| crystal | space group | method | result |
|---|---|---|---|
| Ba6SrThB6O18 | R-3 | PBE0 | average volume per atom 15.4 A^3/atom |
| Ga4Sb3As | P-43m | r2SCAN+rVV10 | formation energy -0.24 eV atom⁻¹ |
| AlMgCsF6 | Imma | DD-r2SCANH with spin-orbit coupling | computed band gap E_g 13.16 eV |
| defect chalcopyrite zinc gallium telluride | I-4 | r²SCAN | electronic part of the relative permittivity at the r²SCAN level 9.09 |
| Ru2Ni2La2PbSrO12 | P1 | r²SCAN | calculated density 7.41 g/cm³; energy relative to competing phases -2 meV/atom; cohesive energy 5.52 eV atom⁻¹ |
| SnZrTe3 | Pnma | strained cells' stresses (r2SCAN+rVV10) | longitudinal modulus used as AMSET input 42 GPa |
| Ba3LaInP4 | R3m | r²SCAN | total magnetic moment per atom 0.00 μB per atom |
| Hf7PtBa4Ra4O24 | P-3m1 | r²SCAN | calculated density 9.04 g/cm³; energy relative to competing phases 11 meV/atom; cohesive energy 6.67 eV atom⁻¹ |